First-principles data

Ni5PbAs (space group P4/mmm, No. 123) by DFT-PBEsol -> incompressibility 173 GPa
ordered In0.6Al0.4As (space group R3m, No. 160) by LDA (VWN) (remark: doubtful: the gap is so narrow that the bands may be crossed or inverted) -> calculated minimum direct energy gap 0.105 eV
ZnHg2Te3 (space group Cmc21, No. 36) by Stillinger-Weber (force field) -> mean atomic volume 31.8 A^3/atom
TiZrPtS6 (space group P3m1, No. 156), under 1 GPa pressure by r2SCAN+D3(BJ) -> mean atomic volume 19.7 A^3/atom
SrZrO3 (space group Pnma), +3% biaxial strain in the (100) plane, other dimensions held by hybrid DFT (HSE06) (remark: doubtful) -> reciprocal of the direction-averaged inverse hole effective mass 5.517 m_0
ordered In0.375Ga0.125Al0.5Sb0.125As0.875 (space group Pm, No. 6) by hybrid DFT (HSE06) -> calculated minimum direct energy gap 0.775 eV
U2CoS5 (space group C2/c, No. 15), under biaxial strain of +3% in the (001) plane by DFT (r2SCAN) -> electronic DOS in a window of about ±0.4 eV centered on the Fermi energy 0.543 states/eV per atom, spin polarization P close to the Fermi level 92.50 %, maximum local spin moment 1.931 μB
Mo2Ni2Ge3Si (space group Pm) by DFT (r2SCAN) -> average of the 12 shortest interatomic distances from the Mo site 2.786 angstrom
LaAgAuGa2 (space group P4/nmm), on the lattice of LaRhAuGa2 by DFT (r2SCAN) -> mean nearest-neighbour (NN) spacing 2.686 angstrom, average of the 5 shortest interatomic distances from the Ag site 2.544 angstrom
MnFeCoPt (space group I-4m2, No. 119) by DFT-PBEsol (remark: not the ground state) -> lowest ω_opt(Γ) (< 0 if imaginary) 153.7 1/cm
CH2ClI (space group Pna21, No. 33) by rVV10 -> lowest ω_opt(Γ) (< 0 if imaginary) 14.68 1/cm
ordered Hg0.25Zn0.75Se0.25Te0.75 (space group Amm2, No. 38) by Stillinger-Weber (force field) -> incompressibility 63 GPa
HfZrSiGe (space group P21/m) by PET-OMat-S (machine-learned potential) (remark: without LO-TO splitting) -> top zone-centre optical mode 372 1/cm
8H-zinc monosulfide, initialized in the P63mc phase by hybrid DFT (HSE06) -> calculated band gap Eg 3.31 eV [measured: band gap = 3.83 eV (8H)]
Ca2Fe2Cu (space group Immm, No. 71) by SevenNet-l3i5 (machine-learned potential) (remark: not the ground state; doubtful: it relaxed to a cell whose proportions differ from the given one's by over 8%) -> mean atomic volume 20.6 A^3/atom
V2O (space group P-3m1, No. 164), using the Ti2O cell parameters by WC -> electronic DOS in a window of about ±0.2 eV centered on the Fermi energy 1.430 states/eV per atom, average Fermi velocity 2.597 10⁵ m/s